DFT results

r2SCAN meta-GGA predicts that CuAl2AsSe2 [I-4m2] has a reciprocal of the direction-averaged inverse hole effective mass of 0.450 m_0. PET-MAD-S 1.6 (machine-learned potential) predicts that Rb3PoF [Pm-3m] has an E_form of -1.85 eV per atom. DFT (PBEsol) gives ZrCrIr6 [P4/mmm] a density of electronic states g(E) within roughly 0.2 eV on either side of the Fermi level of 0.679 states/eV per atom, a DOS spin polarization near EF of 24.51 % and a maximum site-projected spin moment of 0.890 Bohr magnetons. GLLB-SC predicts that MgCdPbHgSe4 [I-4] (under an applied pressure of 1.5 GPa) has a calculated Eg of 1.83 eV. r2SCAN+rVV10 gives C4H24Cl2N8NiO8Se4 [P-1] (same cell size and shape as C4H24Cl2N8NiO8S4) (remark: doubtful) a conduction-band effective mass of 2.01 m_0. HSE06 hybrid DFT gives RbCdCl2Br [P4/mmm] (+2% [001] uniaxial strain, lateral dimensions fixed) a calculated direct band gap of 3.149 eV, a reciprocal of the direction-averaged inverse hole effective mass of 0.583 m_0, a strain energy per atom of 1.582 meV per atom and a uniaxial stress σ (positive in tension) of 0.933 GPa. DFT-LDA gives InB2NSb2 [P3m1] a density of electronic states g(E) within roughly 0.2 eV on either side of the Fermi level of 0.078 states/eV per atom. HSEsol predicts that WTeO6 [P-3] has an optical absorption threshold at 10 per micron of 3.675 eV, a reflectivity R(λ = 589 nm) of 17.51 %, a RI at 589 nm of 2.439, an imaginary refractive index (589 nm) of 0.000, a RI at 193 nm of 1.623 and an imaginary refractive index (193 nm) of 1.361.